First-principles data

formula	space group	system	method	remark	result
CuGaBr4	P2/m	sheet, 1 layer	PBE+D3(BJ)	-	ionization potential (IP) 5.1 eV
tetragonal Al₅P₄As (1 0 0) surface	I4̄	8.7 Å film	PBEsol	-	surface formation energy 1.5 J/m^2
monoclinic Ag₂CuSn (0 1 0) surface	P2₁/m	9.1 Å film	PBEsol	-	mean nearest-neighbor separation 2.715 Å; vertical distance between the film's topmost and bottommost nuclei 7.089 Å; minimum interatomic distance 2.634 Å
ScBiSb2Te6	Cm	-	r²SCAN+rVV10	-	direction-averaged hole mass m_h (harmonic mean) 0.668 m_e
Ta2O5	Pmmn	(010) surface, 19.7 Å film	PBE	-	surface formation energy 0.6 J/m^2
Au (gold)	-	(001)-oriented film, about 10 Å thick, with Pt for the outermost Au	r2SCAN	doubtful	density of electronic states g(E) within roughly 0.2 eV on either side of the Fermi level 0.785 states/eV per atom
hexagonal LiYGa₄ (112̄0) surface	P6̄m2	4.4 Å film	PBE	-	surface formation energy 0.9 J/m^2
monoclinic GaAlSe₃	Cm	-	PBEsol	-	volumetric mass density 5.008 g/cm³; mean nearest-neighbor separation 2.446 Å; lattice constant a 16.18 Å; lattice constant b 3.800 Å; cell length c 7.375 Å; lattice parameter β (conventional cell) 102.7 degrees
trigonal VAsBr	P3m1	-	PBE+D3(BJ)	-	density of electronic states g(E) within roughly 0.2 eV on either side of the Fermi level 0.711 states/eV per atom; mean magnitude of the group velocity on the Fermi surface 2.078 10⁵ m/s; spin polarisation near the Fermi level 27.00 %; largest single-site spin moment (m_max) 0.714 Bohr magnetons
AgP2	P21/c	-	PBEsol	-	calculated direct band gap 0.615 eV
trigonal TaMo₃N₄	P3̄m1	-	PET-OMAD-S (machine-learned potential)	-	Voigt–Reuss–Hill shear modulus 199.6 GPa; VRH Young's modulus 500.7 GPa; elastic stiffness coefficient c11 549.9 GPa; elastic stiffness coefficient c12 208.0 GPa; elastic stiffness coefficient c13 214.5 GPa; elastic stiffness coefficient c33 698.2 GPa
rhombohedral SnGe₂C	R3m	Ga dopant on a Ge site (GaGe) (next to 3 Ge and 1 Sn), 1 in 14	r2SCAN	doubtful: it includes the strain energy of another functional's geometry	substitution energy 0.1 eV